First-principles data

| Crystal | Case | Theory | Remark | Result |
|---|---|---|---|---|
| amorphous In-Zn oxide (In:Zn = 1:2) | Zn atom (bonded to 4 O; to 5 O without the defect; 3.51 Å from the defect) at an O vacancy holding one H (charge +1; as H on metal; the missing O was bonded to 2 In and 2 Zn; nearest metals Zn at 1.9 Å, In at 2.1 Å, In at 2.3 Å, Zn at 2.9 Å and Zn at 3.5 Å) | DFT (r2SCAN) | not checked against measurements; a learned potential made the glass; without the cell's charged background, about 0.2 eV higher per unit of positive charge; with the core hole its sign may differ | initial-state Zn 1s binding-energy shift (relative to its element's mean in the defect-free film) 0.07 eV; initial-state Zn 1s binding-energy shift (relative to the same atom without the defect) 0.07 eV |
| Si0.5Ge0.5(100)-(2×1), with one H on each dimer atom | etch step (*Ge)2(*GeH)SiH + H2O(g) → (*Ge)2SiH(OH) + *GeH2 (H2O breaking the Si-Ge dimer bond), at a site where one Si atom starts bonded to H at 1.49, Ge at 2.38, Ge at 2.39, Ge at 2.44 Å, 1.22 nm² cell | ωB97M-V//r2SCAN+rVV10 | r2SCAN+rVV10 missed its lab check on barriers; one random arrangement of the alloy | activation barrier (from the adsorbed state) 1.25 eV; transition-state energy (relative to the separated reactants) 1.06 eV; reverse barrier 1.81 eV; overall barrier (largest rise from any state to a later one) 1.25 eV |
| Sr–Lu pair (neutral atoms, isolated) | lowest electronic state found, spin-unrestricted | scalar-relativistic MP2 | unlike r2SCAN's | net number of unpaired spins (0.7 Å apart) 1 |
| clean Cu(111) surface | reaction Zr(NMe2)4 → Zr(NMe2)3* + NMe2* (Zr(NMe2)4 = tetrakis(dimethylamido)zirconium) at a full inhibitor layer of acetic acid (bound by AcOH → C2H3O2* + ½ H2; 6.7 per nm²), less one molecule per cell,, 1.48 nm² cell | r2SCAN+rVV10 | the inhibitors move aside, over an unknown barrier | reacting Zr-N distance at the transition state 3.16 Å; reacting Zr-Cu distance at the transition state 5.13 Å; reacting N-Cu distance at the transition state 1.95 Å |